Simulation summary

tetragonal LuCu2O4 (I41/a, no. 88)
functional: GGA-PBEsol
near-Fermi-level density of states (DOS, window half-width ≈ 0.4 eV): 0.396 states/eV per atom
spin polarisation in the vicinity of the Fermi level: 28.89 %
maximum local spin moment: 0.244 μ_B

(11-20)-oriented rhombohedral BaSrCuGe surface (R3m, no. 160), 10.8 Å thick film
functional: r²SCAN
surface energy γ: 0.59 J m-2

tetragonal Pd2AuSn (P4/mmm, no. 123)
functional: vdW-DF2
near-Fermi-level density of states (DOS, window half-width ≈ 0.4 eV): 0.514 states/eV per atom

(11-20)-oriented hexagonal ScPt2Zn surface (P63/mmc, no. 194), 10.6 Å thick film
functional: HSE06
remark: doubtful: it includes the strain energy of another functional's geometry
surface energy γ: 1.47 J m-2

(001)-oriented monoclinic Ba3Pd3Cu surface (C2/m, no. 12), 14.9 Å thick film
functional: rMS-RPBEl
calculated Eg: 0.00 eV

orthorhombic VIr2Al8 (Immm, no. 71), substitutional Ge on the Al site (Ge_{Al}) (next to 7 Al, 3 Ir and 1 V), 1/32 substitution
functional: r2SCAN-L
near-Fermi-level density of states (DOS, window half-width ≈ 0.4 eV): 0.203 states/eV per atom

(100)-oriented tetragonal SnTe3 surface (P4/nmm, no. 129), 8.8 Å thick film
functional: LDA
remark: doubtful
near-Fermi-level density of states (DOS, window half-width ≈ 0.2 eV): 0.411 states/eV per atom

(100)-oriented orthorhombic GaAlN2 surface (Pca21, no. 29), 13.6 Å thick film
functional: WC
CBM depth below vacuum: 3.45 eV

trigonal Ba3AlSn2O9 (P-3m1, no. 164), neutral Sn vacancy (V_{Sn}), 30-atom simulation cell, with respect to the elemental phases
functional: r²SCAN
E_f: 11.52 eV

orthorhombic La2Pd3AgGe4 (C222, no. 21)
functional: r²SCAN
lattice parameter a: 6.206 Å
unit cell dimension b: 6.231 Å
lattice parameter c: 10.26 Å

A15 Nb3Ir, substitutional Bi on the Nb site (Bi_{Nb}), 1/24 substitution
functional: r²SCAN
substitution energy: 1.96 eV

tetragonal Ti6Ga2C (P4/mmm, no. 123), substitutional W on the Ti site (W_{Ti}) (12-fold site), 1/24 substitution
functional: PBEsol+DMFT
maximum long-time d-shell magnetic moment in the paramagnetic phase: 0.324 μ_B
maximum short-time (τ = 0) d-shell moment: 1.675 μ_B

rhombohedral Ga3AlP2Sb2 (R3m, no. 160)
functional: HSE06
remark: doubtful: it includes the strain energy of another functional's geometry
E_f: -0.31 eV/atom

(100)-oriented tetragonal YInV2O8 surface (I-4m2, no. 119), 7.0 Å thick film
functional: HSE06
surface energy γ: 0.49 J m-2

L10 VIr (P4/mmm), As substituting for Ir, 1 in 16
functional: GGA-PBEsol
near-Fermi-level density of states (DOS, window half-width ≈ 0.4 eV): 0.976 states/eV per atom

(11-20)-oriented trigonal Al4N2PAs surface (P3m1, no. 156), 8.8 Å thick film
functional: HSE06
calculated Eg: 1.84 eV

Ag3Al5 (P2/m)
functional: HSE12s
near-Fermi-level density of states (DOS, window half-width ≈ 0.4 eV): 0.261 states/eV per atom

triclinic La6As2P3Se (P-1, no. 2), neutral H interstitial (H_{i}), 36-atom supercell
functional: r²SCAN
maximum host-atom displacement: 0.153 Å

monoclinic Hf2Zr2S7Se (Cm, no. 8), 2D slab, 1L
functional: rev-vdW-DF2
E_f: -1.60 eV/atom

BaIn4Sb2 (C2/m), (010) surface, 10.2 Å film
functional: r²SCAN
work function: 3.75 eV

tetragonal NaLiBa2Nb4O12 (I4/mmm, no. 139)
functional: vdW-DF-C09
calculated Eg: 0.00 eV

(100)-oriented triclinic ScSeS surface (P-1, no. 2), 7.4 Å thick film
functional: r2SCAN+SOC
remark: doubtful: it includes the strain energy of another functional's geometry
surface energy γ: 0.69 J m-2

(10-11)-oriented rhombohedral Au8AgZn6 surface (R-3, no. 148), 11.9 Å thick film
functional: GGA-PBEsol
remark: doubtful: the cells may differ in a second way, such as a distortion that only some of them made, so their differences needn't come from the stated change
work function: 4.51 eV

Y2Au2Hg3 (C2/m)
functional: LDA
remark: doubtful: it includes the strain energy of another functional's geometry
E_f: -0.67 eV/atom